Simulation summary

LaInPO in R-3m; r2SCAN; electron DOS effective mass: 4.3 mₑ; 300 K effective density of conduction-band states N_C: 2.3e+20 cm⁻³; CB1–CB2 separation: 0.32 eV; valence-band hole effective mass: 1.7 mₑ; hole DOS effective mass: 3.3 mₑ; valence band effective density of states N_v at 300 K: 1.5e+20 cm⁻³
CoInZrS3 in Cmcm; r2SCAN; electron DOS effective mass: 1.7 mₑ; 300 K effective density of conduction-band states N_C: 5.7e+19 cm⁻³; spacing of the two lowest conduction bands in the spin channel of the CBM: 0.04 eV; valence-band hole effective mass: 0.69 mₑ; hole DOS effective mass: 1.0 mₑ; valence band effective density of states N_v at 300 K: 2.6e+19 cm⁻³
Ba5Si2N6 in C2/m; r2SCAN; electron DOS effective mass: 1.4 mₑ; 300 K effective density of conduction-band states N_C: 4e+19 cm⁻³; CB1–CB2 separation: 0.10 eV; valence-band hole effective mass: 1.6 mₑ; hole DOS effective mass: 1.7 mₑ; valence band effective density of states N_v at 300 K: 5.5e+19 cm⁻³
Ba2InPuO6 (barium indium plutonium oxide) in P-1; r2SCAN; electron DOS effective mass: 25 mₑ; 300 K effective density of conduction-band states N_C: 3.1e+21 cm⁻³; spacing of the two lowest conduction bands in the spin channel of the CBM: 0.15 eV; ΔE from CBM to opposite-spin CBM: 0.48 eV; valence-band hole effective mass: 3.8 mₑ; hole DOS effective mass: 3.3 mₑ
Na4CaCl6 (sodium calcium chloride) in Cmcm; r2SCAN; electron DOS effective mass: 2.2 mₑ; 300 K effective density of conduction-band states N_C: 8.4e+19 cm⁻³; CB1–CB2 separation: 0.00 eV; valence-band hole effective mass: 2.9 mₑ; hole DOS effective mass: 2.9 mₑ; valence band effective density of states N_v at 300 K: 1.2e+20 cm⁻³
RbGaO2 (rubidium gallium oxide) in Pbca; r2SCAN; electron DOS effective mass: 0.37 mₑ; 300 K effective density of conduction-band states N_C: 5.6e+18 cm⁻³; CB1–CB2 separation: 0.65 eV; valence-band hole effective mass: 5.4 mₑ; hole DOS effective mass: 8.4 mₑ; valence band effective density of states N_v at 300 K: 6.1e+20 cm⁻³
K2FeBr4 (potassium iron bromide) in P-1; r²SCAN+U+rVV10; electron DOS effective mass: 25 mₑ; 300 K effective density of conduction-band states N_C: 3.1e+21 cm⁻³; spacing of the two lowest conduction bands in the spin channel of the CBM: 0.00 eV; valence-band hole effective mass: 44 mₑ; hole DOS effective mass: 17 mₑ; valence band effective density of states N_v at 300 K: 1.7e+21 cm⁻³
Rb2Ni(SO4)2·6H2O in P21/c; r²SCAN+U; electron DOS effective mass: 13 mₑ; 300 K effective density of conduction-band states N_C: 1.2e+21 cm⁻³; spacing of the two lowest conduction bands in the spin channel of the CBM: 0.00 eV; ΔE from CBM to opposite-spin CBM: 0.56 eV; valence-band hole effective mass: 8.3 mₑ; hole DOS effective mass: 4.9 mₑ
C16H14ClNO in P21; r²SCAN+rVV10; electron DOS effective mass: 11 mₑ; 300 K effective density of conduction-band states N_C: 9.7e+20 cm⁻³; CB1–CB2 separation: 0.00 eV; valence-band hole effective mass: 20 mₑ; hole DOS effective mass: 16 mₑ; valence band effective density of states N_v at 300 K: 1.7e+21 cm⁻³
RbLi2Sb (rubidium lithium antimonide) in Pmmn; r²SCAN+rVV10; electron DOS effective mass: 0.29 mₑ; 300 K effective density of conduction-band states N_C: 3.9e+18 cm⁻³; CB1–CB2 separation: 0.61 eV; valence-band hole effective mass: 0.46 mₑ; hole DOS effective mass: 1.0 mₑ; valence band effective density of states N_v at 300 K: 2.6e+19 cm⁻³
Cs3PrNd2Te6 (cesium praseodymium neodymium telluride) in C2/m; r²SCAN+rVV10; electron DOS effective mass: 1.2 mₑ; 300 K effective density of conduction-band states N_C: 3.4e+19 cm⁻³; CB1–CB2 separation: 0.29 eV; valence-band hole effective mass: 0.58 mₑ; hole DOS effective mass: 1.1 mₑ; valence band effective density of states N_v at 300 K: 2.9e+19 cm⁻³
TcP3 (technetium phosphide) in Pnma; r2SCAN; electron DOS effective mass: 2.8 mₑ; 300 K effective density of conduction-band states N_C: 1.2e+20 cm⁻³; CB1–CB2 separation: 0.04 eV; valence-band hole effective mass: 1.0 mₑ; hole DOS effective mass: 1.4 mₑ; valence band effective density of states N_v at 300 K: 4.1e+19 cm⁻³
C8H18ClLiN2O4 in Fdd2; r²SCAN+rVV10; electron DOS effective mass: 4.4 mₑ; 300 K effective density of conduction-band states N_C: 2.4e+20 cm⁻³; CB1–CB2 separation: 0.16 eV; hole DOS effective mass: 28 mₑ; valence band effective density of states N_v at 300 K: 3.7e+21 cm⁻³; energy offset between the first and second valence bands: 0.00 eV
C10H18Cl2O2 in P21; r²SCAN+rVV10; electron DOS effective mass: 4.5 mₑ; 300 K effective density of conduction-band states N_C: 2.4e+20 cm⁻³; CB1–CB2 separation: 0.16 eV; valence-band hole effective mass: 8.6 mₑ; hole DOS effective mass: 8.3 mₑ; valence band effective density of states N_v at 300 K: 6e+20 cm⁻³
Ba2NdMoO6 in C2/m; r²SCAN+U; electron DOS effective mass: 1.8 mₑ; 300 K effective density of conduction-band states N_C: 6.2e+19 cm⁻³; spacing of the two lowest conduction bands in the spin channel of the CBM: 0.18 eV; valence-band hole effective mass: 4.3 mₑ; hole DOS effective mass: 5.7 mₑ; valence band effective density of states N_v at 300 K: 3.5e+20 cm⁻³
CsNi(CN)2Cl in I4/mmm; r2SCAN; electron DOS effective mass: 7.9 mₑ; 300 K effective density of conduction-band states N_C: 5.6e+20 cm⁻³; spacing of the two lowest conduction bands in the spin channel of the CBM: 0.37 eV; valence-band hole effective mass: 2.2 mₑ; hole DOS effective mass: 3.8 mₑ; valence band effective density of states N_v at 300 K: 1.9e+20 cm⁻³
C18H24I2 in P-1; r²SCAN+rVV10; electron DOS effective mass: 3.9 mₑ; 300 K effective density of conduction-band states N_C: 1.9e+20 cm⁻³; CB1–CB2 separation: 0.55 eV; valence-band hole effective mass: 4.5 mₑ; hole DOS effective mass: 5.9 mₑ; valence band effective density of states N_v at 300 K: 3.6e+20 cm⁻³
monoclinic Ni3(AsO4)2; r²SCAN+U; electron DOS effective mass: 0.39 mₑ; 300 K effective density of conduction-band states N_C: 6.2e+18 cm⁻³; spacing of the two lowest conduction bands in the spin channel of the CBM: 0.69 eV; valence-band hole effective mass: 9.6 mₑ; hole DOS effective mass: 8.6 mₑ; valence band effective density of states N_v at 300 K: 6.3e+20 cm⁻³
C10H8Cl2N2S2Si in P-1; r²SCAN+rVV10; electron DOS effective mass: 5.9 mₑ; 300 K effective density of conduction-band states N_C: 3.6e+20 cm⁻³; CB1–CB2 separation: 0.10 eV; valence-band hole effective mass: 3.3 mₑ; hole DOS effective mass: 6.0 mₑ; valence band effective density of states N_v at 300 K: 3.7e+20 cm⁻³
Cs4Ce3PuSe8 (cesium cerium plutonium selenide) in R-3m; r²SCAN+rVV10; electron DOS effective mass: 7.7 mₑ; 300 K effective density of conduction-band states N_C: 5.4e+20 cm⁻³; spacing of the two lowest conduction bands in the spin channel of the CBM: 0.02 eV; ΔE from CBM to opposite-spin CBM: 0.59 eV; hole DOS effective mass: 18 mₑ; valence band effective density of states N_v at 300 K: 1.9e+21 cm⁻³
Cs2KRuO4 in I-4; r2SCAN; electron DOS effective mass: 14 mₑ; 300 K effective density of conduction-band states N_C: 1.3e+21 cm⁻³; spacing of the two lowest conduction bands in the spin channel of the CBM: 0.01 eV; valence-band hole effective mass: 14 mₑ; hole DOS effective mass: 13 mₑ; valence band effective density of states N_v at 300 K: 1.2e+21 cm⁻³
Y2CSe in P63/mmc; r2SCAN; electron DOS effective mass: 0.88 mₑ; 300 K effective density of conduction-band states N_C: 2.1e+19 cm⁻³; CB1–CB2 separation: 0.38 eV; valence-band hole effective mass: 0.43 mₑ; hole DOS effective mass: 0.65 mₑ; valence band effective density of states N_v at 300 K: 1.3e+19 cm⁻³
Tl2HgUBr8 (thallium mercury uranium bromide) in P2/m; r²SCAN+U; electron DOS effective mass: 12 mₑ; 300 K effective density of conduction-band states N_C: 1.1e+21 cm⁻³; spacing of the two lowest conduction bands in the spin channel of the CBM: 0.30 eV; ΔE from CBM to opposite-spin CBM: 0.88 eV; valence-band hole effective mass: 2.3 mₑ; hole DOS effective mass: 1.5 mₑ
NaInCr4S8 (sodium indium chromium sulfide) in F-43m; r2SCAN; electron DOS effective mass: 0.18 mₑ; 300 K effective density of conduction-band states N_C: 1.9e+18 cm⁻³; spacing of the two lowest conduction bands in the spin channel of the CBM: 0.80 eV; ΔE from CBM to opposite-spin CBM: 0.32 eV; valence-band hole effective mass: 3.6 mₑ; hole DOS effective mass: 9.6 mₑ
RbTmSnI6 in P312; r²SCAN+rVV10; electron DOS effective mass: 2.6 mₑ; 300 K effective density of conduction-band states N_C: 1.1e+20 cm⁻³; CB1–CB2 separation: 0.16 eV; valence-band hole effective mass: 4.6 mₑ; hole DOS effective mass: 5.7 mₑ; valence band effective density of states N_v at 300 K: 3.4e+20 cm⁻³
Rb2AgFeBr6 in Fm-3m; r²SCAN+U+rVV10; electron DOS effective mass: 1.5 mₑ; 300 K effective density of conduction-band states N_C: 4.8e+19 cm⁻³; spacing of the two lowest conduction bands in the spin channel of the CBM: 0.20 eV; valence-band hole effective mass: 0.56 mₑ; hole DOS effective mass: 1.3 mₑ; valence band effective density of states N_v at 300 K: 3.7e+19 cm⁻³
Y4Si2O7S3 in I41/amd; r2SCAN; electron DOS effective mass: 1.6 mₑ; 300 K effective density of conduction-band states N_C: 5.2e+19 cm⁻³; CB1–CB2 separation: 0.22 eV; valence-band hole effective mass: 5.7 mₑ; hole DOS effective mass: 4.1 mₑ; valence band effective density of states N_v at 300 K: 2.1e+20 cm⁻³
Au3TaSe4 in P-43m; r²SCAN+rVV10; electron DOS effective mass: 0.20 mₑ; 300 K effective density of conduction-band states N_C: 2.2e+18 cm⁻³; CB1–CB2 separation: 1.30 eV; valence-band hole effective mass: 0.58 mₑ; hole DOS effective mass: 1.2 mₑ; valence band effective density of states N_v at 300 K: 3.5e+19 cm⁻³
CsRbPbBr4 in I4mm; r²SCAN+rVV10; electron DOS effective mass: 0.89 mₑ; 300 K effective density of conduction-band states N_C: 2.1e+19 cm⁻³; CB1–CB2 separation: 0.00 eV; valence-band hole effective mass: 0.33 mₑ; hole DOS effective mass: 0.99 mₑ; valence band effective density of states N_v at 300 K: 2.5e+19 cm⁻³
Al2SnO4F2 in Pnma; r2SCAN; electron DOS effective mass: 0.44 mₑ; 300 K effective density of conduction-band states N_C: 7.3e+18 cm⁻³; CB1–CB2 separation: 1.32 eV; valence-band hole effective mass: 2.5 mₑ; hole DOS effective mass: 3.5 mₑ; valence band effective density of states N_v at 300 K: 1.6e+20 cm⁻³
Li2S2 (lithium sulfide) in P42/mnm; r2SCAN; electron DOS effective mass: 1.6 mₑ; 300 K effective density of conduction-band states N_C: 5.2e+19 cm⁻³; CB1–CB2 separation: 0.85 eV; valence-band hole effective mass: 1.0 mₑ; hole DOS effective mass: 4.0 mₑ; valence band effective density of states N_v at 300 K: 2e+20 cm⁻³
C15H20N2O3 in Cc; r²SCAN+rVV10; electron DOS effective mass: 12 mₑ; 300 K effective density of conduction-band states N_C: 1e+21 cm⁻³; CB1–CB2 separation: 0.00 eV; valence-band hole effective mass: 26 mₑ; hole DOS effective mass: 13 mₑ; valence band effective density of states N_v at 300 K: 1.2e+21 cm⁻³